First-principles data

crystal; symmetry; theory; result
AgBiP2Se6(0001) surface; R-3; r²SCAN+rVV10; ionisation energy 5.9 eV
BiInS3(100) surface; P2_1/m; r²SCAN+rVV10; specific surface energy 0.3 J/m^2
Ag4Mo5O17; P-1; DFT-r2SCAN; "shear modulus μ 20 GPa; tensile modulus 53 GPa"
Ca2Al3Ge; Cm; r²SCAN, from the optical spectrum; free-carrier plasma energy 3.57 eV